Calculated properties

Formula, Functional, Shortest distance across the interface [angstrom], Dipole-induced potential shift at the interface [eV]
Pm-3m HfIr3(110) on P4mm PbTiO3(100), r2SCAN+rVV10, 2.06, 0.42
RuAl(100)/Li₂S(111), r2SCAN+rVV10, 2.39, 2.38